sX-LDA run on cubic InPt2 (Fm-3m, #225), pressurized to 15 GPa (remark: doubtful: it includes the strain energy of another functional's geometry) finished: enthalpy relative to the P63/mmc structure = 420.3 meV/atom